Calculated properties

AM05 run on lanthanum nickel sulfide La3Ni2S6 (I4/mmm, no. 139) finished: N(E) within ~0.4 eV of EF = 0.638 states/eV per atom
DFT-PBEsol run on zirconium titanium silicide ZrTiSi3 (Cmmm, no. 65) finished: V/N = 17 Å³/atom
AM05 run on InAl3SbAs3 (P3m1) finished: CBM effective mass = 0.08 m₀
DFT-HSE06 run on K3BrI2 (Imm2, no. 44) finished: calculated minimum vertical band gap = 4.837 eV
MACE-MPA-0 (machine-learned potential) run on iridium tin selenide IrSnSe4 (P2/m, no. 10) (remark: doubtful: it includes the strain energy of another functional's geometry) finished: E_f = -0.3 eV atom⁻¹
MS2 run on ordered Mg0.5Zn0.5S (Pmc2_1, no. 26), under uniaxial strain of -1.2% in the [010] direction finished: directionally averaged hole effective mass (harmonic mean) = 0.750 m₀
PET-OMAD-S (machine-learned potential) run on indium gallium scandium antimonide In4GaScSb6 (Pmm2, no. 25) finished: lowest zone-centre optic mode frequency (negative when imaginary) = 27.83 1/cm
PET-OMAD-S (machine-learned potential) run on imiterite (Ag2HgS2) (P21/c) finished: E_f = -0.1 eV atom⁻¹
r²SCAN+D3(BJ) run on C10H6Ga2F4N4 (C2/m, no. 12) finished: calculated minimum vertical band gap = 4.170 eV
DFT-PBEsol run on intermetallic Co4Pd3Mn2 (C2/m, no. 12) finished: N(E) within ~0.2 eV of EF = 1.064 states/eV per atom, spin polarisation near the Fermi level = -45.03 %, maximum spin magnetic moment on a single atom = 3.328 Bohr magnetons
DFT-r2SCAN run on intermetallic Au8AgSn2 (C2/m, no. 12), under uniaxial strain of -1.5% in the [100] direction, other dimensions fixed finished: N(E) within ~0.4 eV of EF = 0.272 states/eV per atom
DFT-r2SCAN run on CuFeCoSnGe (Pmma), spins up-down-up-down finished: maximum spin magnetic moment on a single atom = 2.404 Bohr magnetons
DFT-r2SCAN run on Ba2YNbO6 (Fm-3m), +1.6% biaxial strain in the (001) plane (remark: doubtful) finished: directionally averaged hole effective mass (harmonic mean) = 1.490 m₀
r²SCAN+D3(BJ) run on tantalum telluride Ta2Te9 (C2/c, no. 15) finished: mean Ta-site bond distance (CN = 9) = 2.898 Å
DFT-HSE06 run on intermetallic YScZnIn (P-43m, no. 215) (remark: doubtful: it includes the strain energy of another functional's geometry) finished: energy relative to the ordered F-43m structure = -7.361 meV per atom
PET-MAD-S 1.6 (machine-learned potential) run on ordered AgGaS1.5Te0.25Se0.25 (P1, no. 1) (remark: without LO-TO splitting) finished: highest phonon wavenumber at q = 0 (without LO–TO splitting) = 343 1/cm